First-principles data

r2SCAN with spin–orbit coupling predicts that In2MoO6 in P42/mnm (remark: The undoped crystal's own electrons and holes change the coefficient by 10 μV/K or more up to 10¹⁸ per cm³ at 900 K, and the second set's often at heavier doping and lower temperature too. Those values hang on the gap, and on giving electrons and holes the same relaxation time. r2SCAN usually makes a gap too narrow. HSE06 gives these bands a gap of 2.32 eV) has a undoped carriers of each sign (600 K) of 2.7e+14 per cm³.
r2SCAN with spin–orbit coupling gives positive charge carriers (holes) in Li3TaO4 in P2/c a highest power factor over relaxation time (300 K) of 9.7 ×10¹⁰ W/(m K² s), a highest power factor over relaxation time (600 K) of 16 ×10¹⁰ W/(m K² s) and a highest power factor over relaxation time (900 K) of 18 ×10¹⁰ W/(m K² s).
DFT (r2SCAN) predicts that Zr3Ir2PdAl3 in P-62m has a field gradient Vzz (Ir) of 44.7 ×10²¹ V/m² and a field gradient's asymmetry (Ir) of 0.00.
HSE06 with spin–orbit coupling gives conduction electrons in La6ZnGe2S14 in P3 a Seebeck coefficient at 900 K (doping 1e+21 per cm³) of -92 μV/K.
DFT (r2SCAN) predicts that Hf6PtAl2 in P-62m has a field gradient Vzz (Pt) of 52.1 ×10²¹ V/m² and a field gradient's asymmetry (Pt) of 0.00.
r2SCAN with spin–orbit coupling predicts that FeCo3 in P2/m has an orbital moments (spins along b, Fe) of 0.054 μB and an orbital moments (spins along [4 0 −1], Fe) of 0.053 μB.
r2SCAN with spin–orbit coupling predicts that Nb2NiPt9 in P4/mmm has a magnetic anisotropy constant of 0.15 MJ/m³ and a magnetic anisotropy energy of 0.17 meV per magnetic atom.
DFT (r2SCAN) predicts that the 197Au Mössbauer spectrum of Mg3Pd2Au in P4/mmm has a quadrupole splitting (Au) of -0.12 mm/s, a field gradient Vzz (Au) of -1.14 ×10²¹ V/m² and a field gradient's asymmetry (Au) of 0.00.
r2SCAN with spin–orbit coupling gives positive charge carriers (holes) in TlCuPS3 in P21/c (remark: The holes are so heavy that they may hop rather than move in bands, which the calculation assumes) a highest power factor over relaxation time (300 K) of 8.3 ×10¹⁰ W/(m K² s), a highest power factor over relaxation time (600 K) of 8.2 ×10¹⁰ W/(m K² s) and a highest power factor over relaxation time (900 K) of 9.0 ×10¹⁰ W/(m K² s).
DFT (r2SCAN) gives the 197Au Mössbauer effect in Mg2PdAu in P4/mmm a quadrupole splitting (Au) of 0.97 mm/s, a field gradient Vzz (Au) of 9.12 ×10²¹ V/m² and a field gradient's asymmetry (Au) of 0.00.
r2SCAN with spin–orbit coupling predicts that Y2CoGa in Amm2 has a magnetic anisotropy constant of 0.055 MJ/m³ and a magnetic anisotropy energy of 0.031 meV per magnetic atom.
r2SCAN+rVV10 predicts that C6H10HgO2 in P21/c has a field gradient Vzz (Hg) of -90.6 ×10²¹ V/m², a field gradient's asymmetry (Hg) of 0.13, a quadrupole coupling size (Hg) of 848 MHz and a highest NQR line (Hg) of 425 MHz.
r2SCAN with spin–orbit coupling gives Fe2Sb in P4/nmm a magnetic anisotropy constant of -1.93 MJ/m³ and a magnetic anisotropy energy of -0.29 meV per magnetic atom.
DFT (r2SCAN) predicts that the 193Ir Mössbauer effect in Rh4IrPt3 in C2/m has a quadrupole splitting (Ir) of -0.22 mm/s, a field gradient Vzz (Ir) of -1.28 ×10²¹ V/m² and a field gradient's asymmetry (Ir) of 0.86.
r2SCAN with HSE06 band edges gives interstitial N in Ba2NH in R-3m (in the growth that favours it most) (remark: further charges may be stable) a formation energy with Fermi level in mid gap of 0.45 eV.
DFT (r2SCAN) predicts that Ca2Ir2Si2C in C2/m has a field gradient Vzz (Ir) of -14.0 ×10²¹ V/m² and a field gradient's asymmetry (Ir) of 0.40.